Computed values

| Crystal | Method | Remark | log10 of the forward rate constant in s⁻¹ at 200 °C | log10 of the forward rate constant in s⁻¹ at 300 °C | log10 of the forward rate constant in s⁻¹ at 400 °C | log10 of the site-normalized backward rate constant in s⁻¹ at unit coverages, 300 °C |
|---|---|---|---|---|---|---|
| elementary step CH₃NH* + * → CH₃N* + H* on Mo(321) | harmonic transition-state theory on rev-vdW-DF2 | this method missed its lab check on barriers | 4.8 | 6.3 | 7.3 | 0.4 |